Computed values

cubic Laves phase yttrium dialuminide by PBEsol -> minimum eigenvalue of the electron-phonon resistivity tensor ρe-ph at 300 K 34.51 micro-ohm cm, electrical resistivity anisotropy ratio (max/min) 1.00, ρph(77 K) from Ziman's resistivity formula 4.12 micro-ohm cm, temperature coefficient of resistivity (TCR) due to electron-phonon scattering at 300 K 0.381 % per K, electron mean free time in the Drude model at 300 K 11.3 fs, ħω_p (PBEsol) 3.54 eV
Ni (Fm-3m) by PBEsol -> minimum eigenvalue of the electron-phonon resistivity tensor ρe-ph at 300 K 1.68 micro-ohm cm, mean spin polarization of the phonon-limited electrical conductivity 74 %, absolute value of the average spin polarisation of the phonon-limited current 74 %, highest spin polarisation of the phonon-limited conductivity along any direction 74 %
Ga3Ba4Si (Pmm2, #25) by r2SCAN -> minimum eigenvalue of the electron-phonon resistivity tensor ρe-ph at 300 K 153.71 micro-ohm cm
Rh6ScSiP3 (P-6, #174) by PBEsol -> minimum eigenvalue of the electron-phonon resistivity tensor ρe-ph at 300 K 101.01 micro-ohm cm, electrical resistivity anisotropy ratio (max/min) 1.04, ρph(77 K) from Ziman's resistivity formula 16.12 micro-ohm cm, temperature coefficient of resistivity (TCR) due to electron-phonon scattering at 300 K 0.370 % per K, electron mean free time in the Drude model at 300 K 7.4 fs, ħω_p (PBEsol) 2.52 eV
Ga3Pd4Sm2 (Cmce, #64) by PBEsol -> minimum eigenvalue of the electron-phonon resistivity tensor ρe-ph at 300 K 87.49 micro-ohm cm, electrical resistivity anisotropy ratio (max/min) 1.06, ρph(77 K) from Ziman's resistivity formula 18.51 micro-ohm cm, temperature coefficient of resistivity (TCR) due to electron-phonon scattering at 300 K 0.346 % per K, electron mean free time in the Drude model at 300 K 5.8 fs, ħω_p (PBEsol) 3.04 eV
Hf2O (P-31m, #162) by r2SCAN -> minimum eigenvalue of the electron-phonon resistivity tensor ρe-ph at 300 K 21.69 micro-ohm cm
TmZr5 (P-62m) by r2SCAN -> minimum eigenvalue of the electron-phonon resistivity tensor ρe-ph at 300 K 45.46 micro-ohm cm
Y3GeS2 (P-3m1, #164) by r2SCAN -> minimum eigenvalue of the electron-phonon resistivity tensor ρe-ph at 300 K 36.81 micro-ohm cm